Simulation summary

compound; case; method; remark; result
amorphous WO3 with 4.1 OH per nm² (a model of tungsten's native oxide), carrying the product of O-H* + Ru(C6H6)(chd) → O-Ru(C6H6)(chd·H)*; H2 adsorbed, 1.46 nm² cell; r2SCAN+rVV10; one patch of a glass that a learned potential made; "shortest H–W distance between the molecule and the surface (H in the molecule, W in the surface) 3.43 Å; net Bader charge of the adsorbed molecule 0.00 e"
TiN(111) covered by a full O layer sitting where the next N layer would be, one-third H-terminated, with the O-WCl4* formed by O-H* + WCl5 → O-WCl4* + HCl; H2 adsorbed, A = 0.93 nm² per cell; r2SCAN+rVV10; the precursor's own reaction is doubtful; "shortest H–W distance between the molecule and the surface (H in the molecule, W in the surface) 2.10 Å; largest relative increase in intramolecular H–H bond length on adsorption 4 %; net Bader charge of the adsorbed molecule 0.04 e"
W(110)-(2×1)-O (0.5 ML, threefold hollow sites); "tricarbonyl(trimethylenemethane)ruthenium adsorbed on a full inhibitor layer of (dimethylamino)trimethylsilane (bound by SiMe3(NMe2) → SiC3H9* + C2H6N*; 1.2 per nm²), less one molecule per cell,, A = 1.70 nm² per cell"; r2SCAN+rVV10; -; "shortest H–W distance between the molecule and the surface (H in the molecule, W in the surface) 2.96 Å; z-position of the precursor Ru relative to the top heavy atom of the undisturbed layer 1.4 Å; net Bader charge of the adsorbed molecule -0.01 e"